Computed values

compound & case & functional & remark & ⁹¹Zr isotropic hyperfine coupling constant [MHz] \\
\hline
monoclinic ZrO$_2$ & tantalum-for-zirconium substitution paired with a nitrogen-for-oxygen substitution, charge +1, spin 1/2, on the O site with 3 Zr at a mean 2.09 Å, about C1 symmetry, nucleus: Zr with 6 O at 2.06 to 2.25 Å and 1 N at 2.18 Å, 2.18 Å from the atom with the most spin & DD-PBE0 on HSE06 geometries & hardly checked against measurements for such a metal; this charge is never the stable one; the isotropic part is numerically unsure by about 3 MHz; the isotropic part lacks core polarization & 11.9 \\